Simulation summary

Ta3W, (110) film, about 9 Å thick, with Re for the outermost W by HISS => mean density of states in a window of roughly ±0.2 eV centred on E_F 0.800 states/eV per atom
trigonal Zr3S2Se4 (P3m1, #156), bromine incorporated on the selenium sublattice (Br_{Se}) (site 4 of 4), 1 in every 16 substituted by rVV10 => energy of substitution -0.48 eV